First-principles data

[optB88-vdW] CaPt₃PdB (P6/mmm, #191), Pt_Pd⁰, supercell size: 36 atoms: N(E) within ~0.4 eV of E_F = 0.452 states/eV per atom
[DFT-LDA] V₇Rh (Im3̄m, #229), Va_V⁰ (next to 2 Rh and 6 V), supercell size: 32 atoms: N(E) within ~0.4 eV of E_F = 1.279 states/eV per atom
[rev-vdW-DF2] Nb₂Mo₂S₇Se (Pm, #6): N(E) within ~0.4 eV of E_F = 0.531 states/eV per atom
[r2SCAN+rVV10] Ba₃NiO₅ (I4/mcm, #140), S_O (next to 6 Ba), site fraction 1/20: N(E) within ~0.4 eV of E_F = 0.463 states/eV per atom, degree of spin polarisation around E_F = -53.87 %, net μ_spin per cell = 15.98 μB, max. atomic spin moment m_s = 1.992 μB
[r2SCAN+rVV10] tetragonal molybdenum digermanide (remark: doubtful: the average over energy may be far from the value at the Fermi level itself, and can even change the other way): N(E) within ~0.4 eV of E_F = 0.198 states/eV per atom
[GGA-PBEsol] Sc3RhIn3Sn2 (P31m), neutral Sn vacancy, 27-atom cell: N(E) within ~0.4 eV of E_F = 0.504 states/eV per atom
[HSE06 hybrid DFT] CoAl₃ (Cmcm, #63): N(E) within ~0.4 eV of E_F = 0.212 states/eV per atom
[HSE12s] osmium monosilicide (Pm3̄m, #221), Va_Os⁰, supercell size: 32 atoms: N(E) within ~0.4 eV of E_F = 0.155 states/eV per atom
[DFT-LDA] NbMoSe2Te2 (P-6m2), neutral Mo-on-Te antisite, 24-atom cell: N(E) within ~0.4 eV of E_F = 0.564 states/eV per atom
[GGA-PBEsol] Ni₃CuAl₆ (P3m1, #156), Au_Cu, site fraction 1/4: N(E) within ~0.4 eV of E_F = 0.230 states/eV per atom
[TM] cobalt distannide (I4/mcm, #140): N(E) within ~0.4 eV of E_F = 0.526 states/eV per atom
[r2SCAN meta-GGA] HfZr2NbZn8 (Cm), neutral Zr vacancy (next to 1 Hf, 12 Zn and 3 Zr), 36-atom cell: N(E) within ~0.4 eV of E_F = 0.759 states/eV per atom
[GGA-PBEsol] Cr9Ru4 (R-3m), Pt substituting for Ru (16-fold site), 1 in 16: N(E) within ~0.4 eV of E_F = 1.067 states/eV per atom
[r2SCAN meta-GGA] Ca₃Zn₂As₄ (C2/m, #12): N(E) within ~0.4 eV of E_F = 0.113 states/eV per atom
[r2SCAN meta-GGA] VMnS4 (P-1): N(E) within ~0.4 eV of E_F = 0.338 states/eV per atom, degree of spin polarisation around E_F = 80.92 %, max. atomic spin moment m_s = 3.191 μB
[GGA-PBEsol] CeIrIn₅ (P4/mmm, #123), Sn_In (12-fold site), site fraction 1/20: N(E) within ~0.4 eV of E_F = 1.103 states/eV per atom, degree of spin polarisation around E_F = 37.17 %, net μ_spin per cell = 3.058 μB, max. atomic spin moment m_s = 0.600 μB
[GGA-PBEsol] SrCu₂O₃ (Cmmm, #65), Cd_Sr, site fraction 1/6: N(E) within ~0.4 eV of E_F = 0.310 states/eV per atom
[r2SCAN+SOC] MgAg6Bi (P-6m2), In substituting for Mg, 1 in 6: N(E) within ~0.4 eV of E_F = 0.307 states/eV per atom
[r2SCAN meta-GGA] Pd7GaAs2 (I4/mmm), neutral As vacancy, 30-atom cell: N(E) within ~0.4 eV of E_F = 0.368 states/eV per atom
[HSE12s] Cs2CuAgCrTe4 (Cm): N(E) within ~0.4 eV of E_F = 0.315 states/eV per atom, degree of spin polarisation around E_F = 17.03 %, max. atomic spin moment m_s = 3.606 μB, mixing enthalpy with respect to C2/m Cs₂Cu₂CrTe₄ and C2/m Cs₂Ag₂CrTe₄ = 8.716 meV atom⁻¹
[DFT-LDA] TiAu₄ (C2/m, #12), Pd_Ti, site fraction 1/6: N(E) within ~0.4 eV of E_F = 0.494 states/eV per atom
[DFT-LDA] MgZrPdZn (F-43m), neutral Zr-on-Mg antisite, 32-atom cell (remark: doubtful: the average over energy may be far from the value at the Fermi level itself, and can even change the other way): N(E) within ~0.4 eV of E_F = 0.512 states/eV per atom
[HSE06 hybrid DFT] cubic Laves phase ThOs₂: N(E) within ~0.4 eV of E_F = 0.674 states/eV per atom
[r2SCAN meta-GGA] NbCuAl (I4mm), neutral H interstitial, 27-atom cell: N(E) within ~0.4 eV of E_F = 0.363 states/eV per atom